DFT results

Crystal, Space group, Functional, Result
Y2Mo3O12, Pba2, r2SCAN, one-dimensional rms displacement of Y atoms at 0 K 0.037 Å; one-dimensional rms displacement of Mo atoms at 0 K 0.036 Å; one-dimensional rms displacement of O atoms at 0 K 0.067 Å
CoMoO3(SeO3)·H2O, P-1, r²SCAN+U, one-dimensional rms displacement of Co atoms at 0 K 0.044 Å; one-dimensional rms displacement of Mo atoms at 0 K 0.033 Å; one-dimensional rms displacement of H atoms at 0 K 0.137 Å; one-dimensional rms displacement of Se atoms at 0 K 0.039 Å; one-dimensional rms displacement of O atoms at 0 K 0.063 Å
CaAl2Si2-type BaCd2As2, P-3m1, r²SCAN+rVV10, one-dimensional rms displacement of Ba atoms at 0 K 0.039 Å; one-dimensional rms displacement of Cd atoms at 0 K 0.043 Å; one-dimensional rms displacement of As atoms at 0 K 0.043 Å
CaAg2Se2, P-3m1, r2SCAN, one-dimensional rms displacement of Ag atoms at 0 K 0.052 Å; one-dimensional rms displacement of Ca atoms at 0 K 0.055 Å; one-dimensional rms displacement of Se atoms at 0 K 0.044 Å
KNaTiO3, C2/c, r2SCAN, one-dimensional rms displacement of K atoms at 0 K 0.063 Å; one-dimensional rms displacement of Na atoms at 0 K 0.060 Å; one-dimensional rms displacement of Ti atoms at 0 K 0.040 Å; one-dimensional rms displacement of O atoms at 0 K 0.062 Å
La(HCO2)3, R3m, r2SCAN, one-dimensional rms displacement of La atoms at 0 K 0.034 Å; one-dimensional rms displacement of H atoms at 0 K 0.153 Å; one-dimensional rms displacement of C atoms at 0 K 0.066 Å; one-dimensional rms displacement of O atoms at 0 K 0.069 Å
SrLaCuGaO5, Cm, r2SCAN, one-dimensional rms displacement of Sr atoms at 0 K 0.039 Å; one-dimensional rms displacement of La atoms at 0 K 0.034 Å; one-dimensional rms displacement of Cu atoms at 0 K 0.039 Å; one-dimensional rms displacement of Ga atoms at 0 K 0.038 Å; one-dimensional rms displacement of O atoms at 0 K 0.061 Å
CuBe2GaS4, I-42m, r2SCAN, one-dimensional rms displacement of Cu atoms at 0 K 0.048 Å; one-dimensional rms displacement of Be atoms at 0 K 0.068 Å; one-dimensional rms displacement of Ga atoms at 0 K 0.041 Å; one-dimensional rms displacement of S atoms at 0 K 0.047 Å